Computed values

1. VNi₃RuSi₃ in I2₁2₁2₁: DFT (PBEsol) atomic volume 11.5 Å3/atom
2. Ca₆PdAu₅ in Cmmm, (010) facet, 15.1 Å thin film: SevenNet-0 (machine-learned potential) E_surf 0.40 J/m^2
3. CrRu₂ in C2/m, (001) facet, 12.0 Å thin film: DFT-LDA theoretical bandgap 0.00 eV
4. KGdTe2 in R-3m: HSE12 largest on-site spin moment 7.071 μ_B
5. Fe₁₃Si₂ in C2/m, (001) facet, 14.0 Å thin film: HSEsol net spin moment 2.42 μ_B/atom
6. SrCo₂Sb₂ in I4/mmm, (101) facet, 8.0 Å thin film: r2SCAN+rVV10 net spin moment 0.68 μ_B/atom
7. Ti2Pt2Se7Te in Pm, neutral Se vacancy (site 6 of 7), 24-atom cell: HSE06 hybrid DFT density of states N(E) averaged over approximately EF ± 0.4 eV 0.247 states/eV per atom
8. SiBiTe3, neutral Si-on-Bi antisite in a sheet, 30-atom cell, from the pure elements: MS0 (remark: doubtful: it includes the strain energy of another functional's geometry) E_form 1.72 eV
9. Rb₂NiBr₅ in I4mm, (100) facet, 18.6 Å thin film: HISS (remark: doubtful: it includes the strain energy of another functional's geometry) E_surf 0.10 J/m^2
10. RhPt4, (110) film, about 9 Å thick ({210} on the underlying cubic axes), with Pd for the outermost Pt: HSE06 hybrid DFT workfunction 5.05 eV
11. monoclinic Nb₆C₅, Hf_Nb center (site 1 of 2), 1 of 18 replaced: DFT (PBEsol) density of states N(E) averaged over approximately EF ± 0.4 eV 0.325 states/eV per atom
12. Ca₃MgAg₂ in P4/mmm: DFT (PBEsol) density of states N(E) averaged over approximately EF ± 0.2 eV 0.815 states/eV per atom, G_VRH 16.51 GPa, Hill-averaged Young's modulus 42.62 GPa, elastic stiffness c11 56.55 GPa, elastic stiffness c12 22.93 GPa, elastic stiffness c13 26.83 GPa
13. Ga₄Al₃AsSb₆ in P1, neutral V_Ga center (site 4 of 4), relative to the pure elements, supercell of 42 atoms: DFT (PBEsol) E_form 2.05 eV
14. NbWMo14 in P4/mmm: HISS density of states N(E) averaged over approximately EF ± 0.4 eV 0.376 states/eV per atom
15. PbZrO3 in P21/c, (001) surface, 11.3 Å film: r2SCAN meta-GGA E_surf 0.62 J/m^2
16. MgLa₁₄Bi in P4/mmm, neutral Laᵢ center, relative to the pure elements, supercell of 32 atoms: r2SCAN meta-GGA E_form 0.83 eV
17. La₄AlSbSe₂ in P2/m: r2SCAN meta-GGA length of lattice vector a 7.791 Å, b lattice parameter 4.386 Å, c lattice constant 7.796 Å, theoretical density 5.675 g cm⁻³, nearest-neighbor distance averaged over all atoms 3.138 Å, mean separation ⟨d⟩ between selenium and its 6 closest neighbors 3.134 Å
18. CuAuSn in F-43m, (110) surface, 4.3 Å film: HSE06 hybrid DFT (remark: doubtful) density of states N(E) averaged over approximately EF ± 0.2 eV 0.581 states/eV per atom
19. CaPdBi, (100) thin film, thickness: approx. 11 Å, indexing: ordered cell, substitution: Sb for outermost Bi: DFT-LDA workfunction 3.92 eV
20. Ta2Nb5, (0001) film, about 13 Å thick ({111} on the underlying cubic axes), with Mo for the outermost Ta: DFT-LDA workfunction 4.38 eV
21. WCr₂, (10-10) thin film, thickness ~8 Å, V replacing the outermost Cr atoms: HISS density of states N(E) averaged over approximately EF ± 0.2 eV 0.591 states/eV per atom
22. Th₃Pt₄ in R-3, neutral V_Pt center (site 3 of 3), 28-site supercell: DFT-LDA density of states N(E) averaged over approximately EF ± 0.4 eV 0.727 states/eV per atom
23. V₅RuSi₂ in P-4m2, Ge_Si center, 1 of 8 replaced: DFT (PBEsol) density of states N(E) averaged over approximately EF ± 0.4 eV 0.603 states/eV per atom
24. SrPtAuSn₂ in P4/nmm, (100) facet, 4.7 Å thin film: HSE06 hybrid DFT workfunction 3.58 eV
25. Ag₄Cu₄PO₅ in P2/c, mid pair: r2SCAN meta-GGA minimum distance between the two phosphorus atoms 4.538 Å
26. MnFeCo₂Ni₄ in P4/mmm: MS0 density of states N(E) averaged over approximately EF ± 0.4 eV 0.574 states/eV per atom, spin polarisation near the Fermi level -22.65 %, largest on-site spin moment 3.375 μ_B
27. vacancy-ordered double perovskite Cs₂TeBr₆, Se_Br center, 1 of 24 replaced: HSE06 hybrid DFT substitution energy E_sub 2.18 eV
28. HfS3 in P21/m: HSE06 hybrid DFT (remark: doubtful: it includes the strain energy of another functional's geometry) E_form -1.34 eV/atom
29. Ti₄CrAlC₂ in P-6m2, (11-20) facet, 4.5 Å thin film: r2SCAN meta-GGA (remark: doubtful: the cells may be in different spin or electronic states, so their differences needn't come from the stated change) net spin moment 0.25 μ_B/atom
30. ZnV₂O₄ in Fd-3m, Cu_V center, 1 of 8 replaced: DFT (PBEsol) (remark: not the ground state) density of states N(E) averaged over approximately EF ± 0.4 eV 0.601 states/eV per atom, spin polarisation near the Fermi level 82.14 %, M_tot per cell 11.98 μ_B, largest on-site spin moment 1.511 μ_B
31. Li₃PSe₄ in Pmn2₁: DFT (PBEsol) G_VRH 9.08 GPa, Hill-averaged Young's modulus 24.52 GPa, Hill-averaged Poisson ratio 0.350, longitudinal acoustic velocity (polycrystalline average) 3.412 km s⁻¹, transverse sound velocity vt of the polycrystalline aggregate 1.640 km s⁻¹, elastic-constant Debye temperature TD 194.2 K
32. CsSnSb in P3m1, Se_Sb center, 1 of 9 replaced: DFT (PBEsol) (remark: doubtful) substitution energy E_sub -0.28 eV